Within harmonic transition-state theory on rev-vdW-DF2, the reaction CH3CH(CH3)OH* → CH3CH(CH3)O* + H* on Rh(111) precovered with 2.5 Me-amd per nm² (1.57 nm² cell, Me-amd: N,N'-dimethylacetamidinate) (remark: this method missed its lab check on clean surfaces' barriers; may be too fast, as any rise to the separated fragments isn't counted) is found to have a log10 of the forward rate constant in s⁻¹ at 200 °C of 6.4, a log10 of the forward rate constant in s⁻¹ at 300 °C of 7.3 and a log10 of the forward rate constant in s⁻¹ at 400 °C of 8.0.

Within harmonic transition-state theory on RPBE//rev-vdW-DF2, the step with initial state cyclo[C(O)CCHCHCCCH2CH2]* and final state CHCHCC(O)CH2CH2CC* on Ir (100) is found to have a log10 of the forward rate constant in s⁻¹ at 200 °C of 4.4, a log10 of the forward rate constant in s⁻¹ at 300 °C of 6.0, a log10 of the forward rate constant in s⁻¹ at 400 °C of 7.1 and a log10 of the reverse rate constant in s⁻¹ at 300 °C of -0.6.